Compound  Case  Method  Remark  Peak energy of the O K-edge absorption (5th of 5 peaks) [eV]
amorphous phase of InGaZnO4 (270 K/ps quench)  O atom (neighbours Ga at 1.83 Å (which has 4 O), Zn at 1.96 Å (4 O), In at 2.13 Å (6 O)), defect-free, melt-quenched sample 1, broadened by 1 eV, energy scale aligned to the experimental peak of ZnO  r2SCAN with half a core hole  such values missed their lab check; a learned potential made the glass  546.0